Simulation summary

Formula & Symmetry & Functional & Lowest optical-branch frequency at the BZ center (negative for an imaginary mode) [cm^-1] \\
\hline
trigonal InS$_{2}$Sc & P$\bar{3}$m1, no. 164 & SG4 & 35.53 \\